Calculated properties

| compound | symmetry | theory | result |
|---|---|---|---|
| C2H2CdIN3S | Pbcn | HSE06 hybrid DFT | theoretical minimum direct band gap 4.46 eV; theoretical E<sub>g</sub>^SOC 4.35 eV; theoretical lowest direct energy gap with spin–orbit effects 4.35 eV |
| LiRa3IrO6 | C2/c | HSE06 hybrid DFT | theoretical minimum direct band gap 1.64 eV |
| antifluorite Li2Se | Fm-3m | HSE06 hybrid DFT | theoretical minimum direct band gap 4.39 eV; theoretical E<sub>g</sub>^SOC 3.68 eV; theoretical lowest direct energy gap with spin–orbit effects 4.25 eV |
| Rb<sub>4</sub>U<sub>3</sub>O<sub>10</sub> | Cmmm | HSE06 hybrid DFT | theoretical minimum direct band gap 2.84 eV |
| C<sub>12</sub>H<sub>10</sub>ClIN<sub>2</sub> | P-1 | HSE06 hybrid DFT | theoretical minimum direct band gap 2.54 eV; theoretical E<sub>g</sub>^SOC 2.28 eV; theoretical lowest direct energy gap with spin–orbit effects 2.28 eV |
| SrYPuO6 | P-31c | r2SCAN meta-GGA | theoretical minimum direct band gap 2.12 eV; theoretical E<sub>g</sub>^SOC 1.63 eV |
| C<sub>18</sub>H<sub>10</sub>CuN<sub>4</sub>O<sub>4</sub> | P-1 | HSE06 hybrid DFT | theoretical minimum direct band gap 3.61 eV |
| C<sub>14</sub>H<sub>17</sub>NO<sub>5</sub> | P2<sub>1</sub> | HSE06 hybrid DFT | theoretical minimum direct band gap 3.80 eV; theoretical E<sub>g</sub>^SOC 3.75 eV |
| Sr<sub>6</sub>Co<sub>3</sub>ScO<sub>12</sub> | P1 | HSE06 hybrid DFT | theoretical minimum direct band gap 2.83 eV |
| C<sub>18</sub>H<sub>32</sub>CuN<sub>2</sub>O<sub>16</sub> | P-1 | r2SCAN+rVV10 | theoretical minimum direct band gap 1.76 eV |
| Rb<sub>2</sub>SbCl<sub>3</sub>F<sub>2</sub> | P-1 | HSE06 hybrid DFT | theoretical minimum direct band gap 3.78 eV; theoretical E<sub>g</sub>^SOC 3.69 eV; theoretical lowest direct energy gap with spin–orbit effects 3.73 eV |
| C<sub>18</sub>H<sub>18</sub>Cl<sub>2</sub>N<sub>2</sub>O<sub>2</sub> | P-1 | HSE06 hybrid DFT | theoretical minimum direct band gap 3.87 eV; theoretical E<sub>g</sub>^SOC 3.77 eV |